Computed values

SrMg<sub>5</sub>P<sub>4</sub> (P-3m1, #164) / r2SCAN meta-GGA (remark: without LO-TO splitting) / highest optical phonon frequency at Γ: 359 cm-1
Cu3B7O13Cl (F-43c), Cl 2p core level, reference: BiOCl, in space group 129 / r2SCAN meta-GGA / BE relative to the VBM: 195.40 eV / core-level shift: -0.10 eV / initial-state component of the XPS chemical shift: -0.48 eV / final-state contribution to the core-level shift: 0.38 eV
Nb3AlC2 (P63/mmc) / r2SCAN meta-GGA / u<sub>rms</sub> of Nb along c at 298 K: 0.052 Å / u<sub>rms</sub> of Nb perpendicular to c at 298 K: 0.049 Å / u<sub>rms</sub> of Al along c at 298 K: 0.060 Å / u<sub>rms</sub> of Al perpendicular to c at 298 K: 0.091 Å / u<sub>rms</sub> of C along c at 298 K: 0.061 Å / u<sub>rms</sub> of C perpendicular to c at 298 K: 0.058 Å
Sr<sub>3</sub>Cu<sub>2</sub>Sc<sub>2</sub>O<sub>5</sub>S<sub>2</sub> (I4/mmm, #139), electron carriers / HSE06 + SOC / peak τ-scaled power factor σS²/τ at 300 K: 2.4 ×10¹⁰ W/(m K² s) / peak τ-scaled power factor σS²/τ at 600 K: 6.3 ×10¹⁰ W/(m K² s) / peak τ-scaled power factor σS²/τ at 900 K: 13 ×10¹⁰ W/(m K² s)
Mg2HfO4 (C2/m), holes / r2SCAN + SOC / Seebeck coefficient (1e+18 cm⁻³ doping, 900 K): 782 uV/K / Seebeck coefficient (1e+19 cm⁻³ doping, 900 K): 584 uV/K / Seebeck coefficient (1e+20 cm⁻³ doping, 900 K): 389 uV/K / Seebeck coefficient (1e+21 cm⁻³ doping, 900 K): 217 uV/K
Sc11Nb3O24 (P1), holes / r2SCAN + SOC / peak τ-scaled power factor σS²/τ at 300 K: 9.8 ×10¹⁰ W/(m K² s) / peak τ-scaled power factor σS²/τ at 600 K: 13 ×10¹⁰ W/(m K² s) / peak τ-scaled power factor σS²/τ at 900 K: 13 ×10¹⁰ W/(m K² s)
Ag<sub>2</sub>SnTe<sub>3</sub> (Cmc2<sub>1</sub>, #36) / r2SCAN + SOC (remark: The undoped crystal's own electrons and holes change the coefficient by 10 μV/K or more up to 10¹⁸ per cm³ at 300 K, up to 10¹⁹ at 600 K and up to 10²⁰ at 900 K, and the second set's often at heavier doping and lower temperature too. Those values, of which some even have their sign reversed, hang on the gap, and on giving electrons and holes the same relaxation time. r2SCAN usually makes a gap too narrow. HSE06 gives these bands a gap of 0.38 eV) / relaxation-time-normalized electrical conductivity of the undoped crystal parallel to the a axis at 300 K: 0.099 ×10¹⁸ per Ω m s / relaxation-time-normalized electrical conductivity of the undoped crystal parallel to the a axis at 600 K: 0.52 ×10¹⁸ per Ω m s / relaxation-time-normalized electrical conductivity of the undoped crystal parallel to the a axis at 900 K: 1.3 ×10¹⁸ per Ω m s / ratio of b-axis electrical conductivity to relaxation time at 300 K without doping: 0.13 ×10¹⁸ per Ω m s / ratio of b-axis electrical conductivity to relaxation time at 600 K without doping: 0.67 ×10¹⁸ per Ω m s / ratio of b-axis electrical conductivity to relaxation time at 900 K without doping: 1.9 ×10¹⁸ per Ω m s
calcium amide (Ca(NH<sub>2</sub>)<sub>2</sub>) (P2<sub>1</sub>/c, #14) / r2SCAN meta-GGA / static relative permittivity: 8.1